Calculated properties

tetragonal yttrium manganese silicide YMn2Si2 (I4/mmm) by DFT (r2SCAN) -> G 89.8 GPa, Young's modulus E 218 GPa, Poisson's ratio (μ) 0.22, density 5.36 g/cm3, hydrostatic bulk modulus 128 GPa, universal anisotropy index (5G_V/G_R + K_V/K_R − 6) 0.40; vs observed: density = 5.18 g/cm³ (ThCr2Si2 type, powder, 293 K, from lattice constants, neutron diffraction)